At the the study of adsorption in HSE06+D4 (starting from r2SCAN's structures) level, the (001) surface of Ag2BeSnTe4 (I-42m) shows an E_ads of CO (HSE06+D4) of -0.29 eV. At the the study of adsorption in HSE06+D4 (starting from r2SCAN+rVV10's structures) level, the (101) surface of AgCd2AlTe4 (I-42m) shows an E_ads of CO (HSE06+D4) of -0.34 eV. According to the study of adsorption in HSE06+D4 (starting from r2SCAN's structures), the (100) surface of LuZr5Ge4 (P4/m) has an E_ads of CO (HSE06+D4) of -3.10 eV. At the the study of adsorption in HSE06+D4 (starting from r2SCAN's structures) level, the (110) surface of CaHf2Ir3 (P4/mmm) shows an E_ads of CO (HSE06+D4) of -2.776 eV. According to the study of adsorption in HSE06+D4 (starting from r2SCAN's structures), ordered Zr0.125Ti0.875N(100) (Fm-3m) has an E_ads of CO (HSE06+D4) of -0.83 eV. According to the study of adsorption in HSE06+D4 (starting from r2SCAN's structures), VTaO5(100) (Pnma) has an E_ads of CO (HSE06+D4) of -0.56 eV. According to the study of adsorption in HSE06+D4 (starting from r2SCAN+rVV10's structures), NdCsS2(0001) (P63/mmc) has an E_ads of CO (HSE06+D4) of -0.39 eV. According to the study of adsorption in HSE06+D4 (starting from r2SCAN+rVV10's structures), AuCs4Cl3(201) (Cmmm) has an E_ads of CO (HSE06+D4) of -0.13 eV. According to the study of adsorption in HSE06+D4 (starting from r2SCAN+rVV10's structures), BiYTe3(11-20) (R3m) has an E_ads of CO (HSE06+D4) of -0.71 eV. At the the study of adsorption in HSE06+D4 (starting from r2SCAN+rVV10's structures) level, Mg2BaP2(10-11) (P-3m1) shows an E_ads of CO (HSE06+D4) of -0.42 eV. At the the study of adsorption in HSE06+D4 (starting from r2SCAN's structures) level, NiAg2F4(010) (Pbam) shows an E_ads of CO (HSE06+D4) of -0.41 eV. At the the study of adsorption in HSE06+D4 (starting from r2SCAN+rVV10's structures) level, PbCs4Cl6(11-20) (R-3c) shows an E_ads of CO (HSE06+D4) of -0.19 eV.